Simulation summary

formula, symmetry, functional, result
Ba2DyReO6, Fm-3m, r2SCAN, mean Bader charge (Ba) 1.58 e; mean Bader charge (Dy) 2.12 e; mean Bader charge (Re) 2.57 e; mean Bader charge (O) -1.31 e
Ca4Ir7Sb6, "Im-3m, no. 229", r2SCAN, volume 19.6 Å³/atom